Calculations on the isolated neutral Ca–Sc diatomic system (collision: head-on, energy: CM frame, electronic state: lowest found) with scalar-relativistic Hartree-Fock (remark: not checked against measurements) yield a r_min at 1 eV of 2.694 angstrom, a r_min at 3 eV of 2.195 angstrom, a r_min at 10 eV of 1.688 angstrom, a r_min at 30 eV of 1.333 angstrom, a r_min at 100 eV of 0.979 angstrom and a r_min at 300 eV of 0.723 angstrom. With scalar-relativistic CCSD(T), we obtain for an isolated pair of neutral Mg and Os atoms (lowest electronic state found, head-on collision, by centre-of-mass energy) (remark: not checked against measurements; lacks spin-orbit coupling, which matters here) a r_min at 1 eV of 2.028 angstrom, a r_min at 3 eV of 1.857 angstrom, a r_min at 10 eV of 1.577 angstrom, a r_min at 30 eV of 1.298 angstrom and a r_min at 100 eV of 1.019 angstrom. Calculations on the isolated neutral Cd–W diatomic system (collision: head-on, energy: CM frame, electronic state: lowest found) with scalar-relativistic CCSD(T) (remark: not checked against measurements) yield a r_min at 300 eV of 0.972 angstrom. With scalar-relativistic LDA, we obtain for the isolated neutral Ti–Br diatomic system (collision: head-on, energy: CM frame, electronic state: lowest found) (remark: not checked against measurements) a r_min at 1 eV of 1.701 angstrom, a r_min at 3 eV of 1.642 angstrom, a r_min at 10 eV of 1.504 angstrom, a r_min at 30 eV of 1.304 angstrom, a r_min at 100 eV of 1.035 angstrom and a r_min at 300 eV of 0.790 angstrom. With scalar-relativistic LDA, we obtain for the isolated neutral Tc–Ag diatomic system (collision: head-on, energy: CM frame, electronic state: lowest found) (remark: not checked against measurements) a r_min at 1000 eV of 0.693 angstrom and a r_min at 3000 eV of 0.4939 angstrom. With scalar-relativistic CCSD(T), we obtain for an isolated pair of neutral Zr and Lu atoms (lowest electronic state found, head-on collision, by centre-of-mass energy) (remark: not checked against measurements; less sure, as one determinant describes the pair poorly) a r_min at 1 eV of 2.004 angstrom and a r_min at 3 eV of 1.877 angstrom. With scalar-relativistic PBE0, we obtain for the isolated neutral C–Y diatomic system (collision: head-on, energy: CM frame, electronic state: lowest found) (remark: not checked against measurements) a r_min at 1000 eV of 0.3952 angstrom and a r_min at 3000 eV of 0.2485 angstrom. Calculations on the isolated neutral Kr–W diatomic system (collision: head-on, energy: CM frame, electronic state: lowest found) with scalar-relativistic LDA (remark: not checked against measurements; lacks spin-orbit coupling, which matters here) yield a r_min at 1 eV of 2.240 angstrom, a r_min at 3 eV of 1.988 angstrom, a r_min at 10 eV of 1.724 angstrom, a r_min at 30 eV of 1.470 angstrom and a r_min at 100 eV of 1.178 angstrom. Calculations on the isolated neutral Mg–Zn diatomic system (collision: head-on, energy: CM frame, electronic state: lowest found) with scalar-relativistic MP2 (remark: not checked against measurements) yield a r_min at 1 eV of 2.259 angstrom, a r_min at 3 eV of 1.910 angstrom, a r_min at 10 eV of 1.501 angstrom, a r_min at 30 eV of 1.165 angstrom, a r_min at 100 eV of 0.887 angstrom and a r_min at 300 eV of 0.667 angstrom. With scalar-relativistic MP2, we obtain for an isolated pair of neutral Cl and Fe atoms (lowest electronic state found, head-on collision, by centre-of-mass energy) (remark: not checked against measurements; less sure, as one determinant describes the pair poorly) a r_min at 1 eV of 1.597 angstrom. With scalar-relativistic MP2, we obtain for the isolated neutral He–Ru diatomic system (collision: head-on, energy: CM frame, electronic state: lowest found) (remark: not checked against measurements) a r_min at 1 eV of 1.651 angstrom, a r_min at 3 eV of 1.328 angstrom, a r_min at 10 eV of 1.083 angstrom, a r_min at 30 eV of 0.860 angstrom, a r_min at 100 eV of 0.625 angstrom and a r_min at 300 eV of 0.4411 angstrom. With scalar-relativistic r²SCAN, we obtain for the isolated neutral He–Rb diatomic system (collision: head-on, energy: CM frame, electronic state: lowest found) (remark: not checked against measurements) a r_min at 1000 eV of 0.2453 angstrom and a r_min at 3000 eV of 0.1396 angstrom. With scalar-relativistic ωB97M-V, we obtain for the isolated neutral Fe–Mo diatomic system (collision: head-on, energy: CM frame, electronic state: lowest found) (remark: not checked against measurements) a r_min at 1000 eV of 0.596 angstrom and a r_min at 3000 eV of 0.4159 angstrom. With scalar-relativistic r²SCAN, we obtain for the Ru + Ru system (two neutral atoms in free space) (collision: head-on, energy: CM frame, electronic state: lowest found) (remark: not checked against measurements) a r_min at 1000 eV of 0.686 angstrom and a r_min at 3000 eV of 0.4876 angstrom. Calculations on the isolated neutral Ti–Y diatomic system (collision: head-on, energy: CM frame, electronic state: lowest found) with scalar-relativistic MP2 (remark: not checked against measurements; less sure, as one determinant describes the pair poorly) yield a r_min at 1 eV of 2.017 angstrom. With scalar-relativistic MP2, we obtain for the isolated neutral Co–In diatomic system (collision: head-on, energy: CM frame, electronic state: lowest found) (remark: not checked against measurements; less sure, as one determinant describes the pair poorly; far from CCSD(T), as second order isn't enough) a r_min at 1 eV of 1.727 angstrom and a r_min at 3 eV of 1.681 angstrom. With scalar-relativistic PBE0, we obtain for the isolated neutral F–Cl diatomic system (collision: head-on, energy: CM frame, electronic state: lowest found) (remark: not checked against measurements) a r_min at 1000 eV of 0.3508 angstrom and a r_min at 3000 eV of 0.2154 angstrom. Calculations on the isolated neutral Zn–W diatomic system (collision: head-on, energy: CM frame, electronic state: lowest found) with scalar-relativistic r²SCAN (remark: not checked against measurements) yield a r_min at 300 eV of 0.872 angstrom, a r_min at 1000 eV of 0.655 angstrom and a r_min at 3000 eV of 0.4805 angstrom. Calculations on the isolated neutral Co–Ru diatomic system (collision: head-on, energy: CM frame, electronic state: lowest found) with scalar-relativistic LDA (remark: not checked against measurements) yield a r_min at 1000 eV of 0.600 angstrom and a r_min at 3000 eV of 0.4246 angstrom. With scalar-relativistic MP2, we obtain for the isolated neutral Ge–Pb diatomic system (collision: head-on, energy: CM frame, electronic state: lowest found) (remark: not checked against measurements) a r_min at 300 eV of 0.935 angstrom. With scalar-relativistic ωB97M-V, we obtain for the isolated neutral Ag–W diatomic system (collision: head-on, energy: CM frame, electronic state: lowest found) (remark: not checked against measurements) a r_min at 300 eV of 0.962 angstrom, a r_min at 1000 eV of 0.730 angstrom and a r_min at 3000 eV of 0.537 angstrom. Calculations on an isolated pair of neutral Na and Bi atoms (lowest electronic state found, head-on collision, by centre-of-mass energy) with scalar-relativistic ωB97M-V (remark: not checked against measurements; lacks spin-orbit coupling, which matters here) yield a r_min at 1 eV of 2.157 angstrom, a r_min at 3 eV of 1.972 angstrom, a r_min at 10 eV of 1.644 angstrom, a r_min at 30 eV of 1.338 angstrom and a r_min at 100 eV of 1.046 angstrom. With scalar-relativistic ωB97M-V, we obtain for the isolated neutral Al–V diatomic system (collision: head-on, energy: CM frame, electronic state: lowest found) (remark: not checked against measurements) a r_min at 1 eV of 1.881 angstrom, a r_min at 3 eV of 1.721 angstrom, a r_min at 10 eV of 1.442 angstrom, a r_min at 30 eV of 1.178 angstrom, a r_min at 100 eV of 0.914 angstrom and a r_min at 300 eV of 0.653 angstrom. Calculations on the isolated neutral Ti–Hg diatomic system (collision: head-on, energy: CM frame, electronic state: lowest found) with scalar-relativistic Hartree-Fock (remark: not checked against measurements) yield a r_min at 3000 eV of 0.4598 angstrom.